Calculated properties

At the rev-vdW-DF2 level, CH2CH2OH adsorbed on Ir(111) precovered with 3.1 acac per nm² (1.61 nm² cell, acac: acetylacetonate) (remark: this method missed its lab check on clean surfaces; the layer rearranges into a lower form than its reference; the layer has a lower arrangement that the search missed; the search may have missed a lower arrangement of the layer) shows an E_f [CH4(g)/H2O(g)/H2(g) reference] of 1.94 eV. According to RPBE//rev-vdW-DF2, Ru(dmpd) adsorbed on Ru(10-15) precovered with 13.3 O per nm² (1.35 nm² cell, dmpd: 2,4-dimethylpentadienyl) (remark: the same calculation in rev-vdW-DF2 missed its lab check on clean surfaces; the search may have missed a lower arrangement of the layer) has an E_form (ref. Ru(s), CH4(g), H2(g)) of 8.10 eV. At the r²SCAN level, a Si vacancy near the Al2O3/Si(001) interface (0.2 Å into the Si from interface 1, the upper (001) face of Si against Al2O3, at a site bonded to 2 O + 2 Si, Fermi level at the VBM of Si, against Si) (remark: one site in one model; includes a wider rearrangement of the stack; the carrier is trapped on other atoms nearby; its rebonding leaves an atom further out short of a bond; not checked against measurements) shows a ΔEf, charge state -2 of 3.47 eV. At the RPBE//rev-vdW-DF2 level, SiIOC(CH3)(CHC(CH3)(O)) adsorbed on Ni/Si-terminated NiSi(010) (axes b < a < c) (remark: the same calculation in rev-vdW-DF2 missed its lab check) shows an E_form relative to CH4, H2O, SiH4, HI and H2 gases of 4.01 eV. At the rev-vdW-DF2 level, Al(CH3O)(CH3)* on Al-terminated D0₂₃ (tI16) ZrAl3(110) (remark: this method missed its lab check) shows a formation energy referenced to solid Al and gas-phase CH4, H2O and H2 of -0.66 eV. At the RPBE//rev-vdW-DF2 level, SiHCl2/PF3-covered δ-Ni2Si(100) (b < a < c, Ni-terminated, 2.9 PF3/nm²) (1.05 nm² surface supercell) (remark: the same calculation in rev-vdW-DF2 missed its lab check on clean surfaces; the layer rearranges into a higher form than its reference, and a lower one may exist) shows an E_f [HCl(g)/SiH4(g)/H2(g) reference] of -1.86 eV and a coverage-induced change in adsorption energy from the clean surface (positive if weaker) of 0.47 eV. At the HISS level, Ga_i near the a-Al2O3/a-InGaZn4O7 interface (4.6 Å into the amorphous Al2O3 from interface 2, bonded to 4 O at charge +3, bonded to 1 O at charge +1, Fermi level at the VBM of amorphous InGaZn4O7, against α-Ga) (remark: one site in one model; a hybrid's energy for a metal is a doubtful reference; not checked against measurements) shows a ΔEf, charge state +2 of -4.44 eV and a ΔEf, charge state +1 of -1.44 eV. At the DD-PBE0 level, H at an interstitial site in amorphous Al-Sn-Zn oxide (Al:Sn:Zn = 1:2:4 at. ratio) (site-averaged, EF at the CBM, relative to ½H2) (remark: a learned potential made the glass; not checked against measurements) shows a ΔEf (charge +1) of -0.07 eV and an energy of formation at charge -1, taking only the hydride form for charge -1 of 0.30 eV. At the HSE06 level, S on Si's site near the interface of pseudomorphic Si0.75Ge0.25 on Si(001) (2.1 Å into the Si from interface 1, at a site bonded to 4 Si, Fermi level at the VBM of Si0.75Ge0.25, against orthorhombic S8 and Si) (remark: one site in one model; not checked against measurements) shows a ΔEf, charge state +2 of 0.81 eV, a ΔEf, charge state +1 of 1.02 eV and a ΔEf, charge state 0 of 1.71 eV. At the r²SCAN level, O at an interstitial site in amorphous In-Zn oxide (In:Zn = 1:1 at. ratio) (site in which it sits as a peroxide ion with charge 0, one O having Zn neighbours at 1.96, 2.09 Å and the other Zn at 2.06 Å plus In at 2.13 Å, Fermi level at E_CBM, μ_O = ½E_tot(O2)) (remark: a learned potential made the glass; not checked against measurements, and a related check on crystals missed; one site in one model) shows a ΔEf (charge 0) of 0.79 eV and a ΔEf (charge -2) of 0.10 eV. According to r²SCAN+rVV10//rev-vdW-DF2, CC(O)CC(CF2)O on η2-CuAl(001), Al/Cu termination, axes chosen so that b < c < a (remark: the same calculation in rev-vdW-DF2 missed its lab check) has an energy of formation from CH4(g), H2O(g), HF(g) and H2(g) of 9.25 eV. At the r²SCAN level, a neutral Al vacancy in Ni2Al3 (P-3m1) (remark: not checked against measurements) shows a formation energy relative to bulk Al of 3.22 eV. At the rev-vdW-DF2 level, Al(Me-amd) adsorbed on Al/Ru-terminated RuAl(110) (Me-amd: N,N'-dimethylacetamidinate) (remark: this method missed its lab check) shows a formation energy referenced to solid Al and gas-phase CH4, NH3 and H2 of 1.69 eV. At the r²SCAN level, vacant O site near the boundary between HfO2 and GaAs(110) (3.2 Å into the amorphous HfO2 from interface 1, the upper (110) face of GaAs against HfO2, at a site bonded to 4 Hf, Fermi level at the VBM of GaAs, against O2 molecules) (remark: one site in one model; a lower structure may be missing; not checked against measurements) shows a ΔEf, charge state +2 of 6.19 eV. According to RPBE//rev-vdW-DF2, SiHCl2 adsorbed on Co/Si-terminated CoSi(100) precovered with 1.3 iPr-amd per nm² (1.56 nm² cell, iPr-amd: N,N'-diisopropylacetamidinate) (remark: the same calculation in rev-vdW-DF2 missed its lab check on clean surfaces) has an E_f [HCl(g)/SiH4(g)/H2(g) reference] of -1.85 eV. According to rev-vdW-DF2, SiH2I adsorbed on Si-terminated IrSi(011) (axes b < a < c) precovered with 2.5 CH2CHCH2 per nm² (1.57 nm² surface supercell) (remark: this method missed its lab check on clean surfaces) has an E_f [SiH4(g)/HI(g)/H2(g) reference] of -2.52 eV. At the r²SCAN level, interstitial Na near the interface of amorphous HfO2 on amorphous InGaZn4O7 (1.0 Å into the amorphous InGaZn4O7 from interface 2, bonded to 6 O + 1 Zn at charge +1, Fermi level at the VBM of amorphous InGaZn4O7, against bcc Na) (remark: one site in one model; includes a wider rearrangement of the stack; the defect moves or rebonds away from this site; not checked against measurements) shows a ΔEf, charge state +1 of -2.80 eV. At the r²SCAN+rVV10//rev-vdW-DF2 level, atomic H adsorbed on Al/Ni-terminated NiAl(110) precovered with 3.0 Me-amd per nm² (1.64 nm² cell, Me-amd: N,N'-dimethylacetamidinate) (remark: the same calculation in rev-vdW-DF2 missed its lab check on clean surfaces) shows an E_form (ref. H2(g)) of -0.59 eV. According to HSE06 (relaxed in HSE06), H at an interstitial site in amorphous In-Sn-Zn oxide (In:Sn:Zn = 3:1:2 at. ratio) (site-averaged, EF at the CBM, relative to ½H2) (remark: a learned potential made the glass; not checked against measurements; some of its traps are shallow in r2SCAN, and may ionise in a larger cell) has a ΔEf (charge -1) of 0.70 eV. At the r²SCAN level, a single O vacancy near where Al2O3 meets the In-terminated (001) face of InAs (4.5 Å into the amorphous Al2O3 from interface 2, the lower cation-terminated (001) face of InAs against Al2O3, at a site bonded to 3 Al, Fermi level at the VBM of InAs, against O2 molecules) (remark: one site in one model; includes a wider rearrangement of the stack; a nearby site is lower; a lower state of another sort isn't counted; a lower structure may be missing; not checked against measurements) shows a ΔEf, charge state +2 of 3.64 eV. According to rev-vdW-DF2, atomic H adsorbed on Ru/Si-terminated CsCl-type RuSi(110) precovered with 3.1 PF3 per nm² (0.97 nm² cell) (remark: this method missed its lab check on clean surfaces) has an E_form (ref. H2(g)) of -0.23 eV and a coverage-induced change in adsorption energy from the clean surface (positive if weaker) of -0.01 eV. At the optB88-vdW//rev-vdW-DF2 level, CHCHCHCHCCH on Hf/N-terminated HfN(100) (remark: the same calculation in rev-vdW-DF2 missed its lab check) shows a formation energy with CH4(g) and H2(g) as reference states of 6.23 eV. At the optB88-vdW//rev-vdW-DF2 level, AlH(CH3)* on Al-terminated Al3Ta(110) precovered by N(CH3)2* at 3.6 nm⁻² (1.4 nm² surface supercell) (remark: the same calculation in rev-vdW-DF2 missed its lab check on clean surfaces; an adsorbed state may be short-lived) shows a ΔE_form with Al(s) and CH4(g) as reference states of -0.41 eV and a coverage-induced change in adsorption energy from the clean surface (positive if weaker) of -0.36 eV. At the optB88-vdW//rev-vdW-DF2 level, atomic H adsorbed on Al/Co-terminated CoAl(110) precovered with 6.6 CH3 per nm² (0.91 nm² cell) (remark: the same calculation in rev-vdW-DF2 missed its lab check on clean surfaces) shows an E_form (ref. H2(g)) of -0.48 eV and a coverage-induced change in adsorption energy from the clean surface (positive if weaker) of 0.20 eV. At the r²SCAN+rVV10//rev-vdW-DF2 level, CH3CH(CH3)NCHCNC(CH3)CH3 on Co/Si-terminated CoSi2(110) (remark: the same calculation in rev-vdW-DF2 missed its lab check) shows an E_f [CH4(g)/NH3(g)/H2(g) reference] of 7.12 eV. According to r²SCAN+rVV10//rev-vdW-DF2, C2 adsorbed on Rh(100) (remark: the same calculation in rev-vdW-DF2 missed its lab check) has a formation energy with CH4(g) and H2(g) as reference states of 3.27 eV. According to RPBE//rev-vdW-DF2, SiH2I(ads) on Si-terminated t-WSi2(112) (W precoverage = 18.5 nm⁻²) (1.24 nm² surface supercell) (remark: the same calculation in rev-vdW-DF2 missed its lab check on clean surfaces; an adsorbed state may be short-lived; the layer is metastable) has an E_f [SiH4(g)/HI(g)/H2(g) reference] of -3.24 eV. At the r²SCAN level, missing O atom near the interface of amorphous La2O3 with amorphous HfO2 (z = 2.3 Å into a-HfO2 (z = 0 at interface 1), bonding neighbors: 3 Hf, EF = 0 at the a-La2O3 VBM, O2 molecules as chemical potential reference) (remark: one site in one model; not checked against measurements) shows a ΔEf, charge state +1 of 2.96 eV and a ΔEf, charge state 0 of 5.88 eV. At the HSE06 level, N on O's site near the interface of Al2O3 on GaN(0001) (2.7 Å into the amorphous Al2O3 from interface 1, the Ga face, (0001), of GaN against Al2O3, at a site bonded to 3 Al, Fermi level at the VBM of GaN, against N2 molecules and O2 molecules) (remark: one site in one model; not checked against measurements) shows a ΔEf, charge state 0 of 4.92 eV and a ΔEf, charge state -1 of 6.39 eV. According to optB88-vdW//rev-vdW-DF2, Cu(CH3CH(CH3)NC(CH3)NC(CH3)CH3) adsorbed on Al/Cu-terminated θ-CuAl2(101) (remark: the same calculation in rev-vdW-DF2 missed its lab check) has a formation energy referenced to solid Cu and gas-phase CH4, NH3 and H2 of 5.63 eV. According to HISS, F at an interstitial site in low-density amorphous InGaZnO4, ρ = 5.53 g cm⁻³ (site where it relaxes to a fluoride ion in the -1 charge state, F coordinated to Zn (2.00 Å) and In (2.06 Å), Fermi level at the CBM, relative to ½F2) (remark: a learned potential made the glass; not checked against measurements; one site in one model) has a ΔEf (charge -1) of -4.56 eV. At the HSE06 level, a substitutional carbon defect (C_Si) near the SiO2-on-SiC interface (4H polytype, (11-20) plane) (6.8 Å into the 4H-SiC from interface 1, at a site bonded to 4 C, Fermi level at the VBM of 4H-SiC, against graphite and Si) (remark: one site in one model; not checked against measurements) shows a ΔEf, charge state 0 of 3.80 eV.